Compound, Symmetry, Case, Functional, Remark, Result
elemental silicon, Fd-3m, "substitutional O on the Si site at a perfect 60° dislocation, Burgers vector 1/2⟨110⟩, line along ⟨110⟩, glide plane (111), core structure: glide set, with a 5/7 ring and its core atoms paired along the line, one defect per 15.4 Å of line", dielectric-dependent r2SCAN hybrid on r2SCAN geometries, the same calculation in r2SCAN missed its lab check, "defect–dislocation binding energy for q = 0, positive for attraction 3.08 eV"
SiC, F-43m, "Al on Si's site at the perfect screw dislocation, Burgers vector 1/2⟨110⟩, line along ⟨110⟩, core structure: glide set, reconstructed with a double period, one defect per 12.3 Å of line", HSE06 on r2SCAN geometries, the same calculation in r2SCAN missed its lab check in Si, "defect–dislocation binding energy for q = -1, positive for attraction 0.56 eV"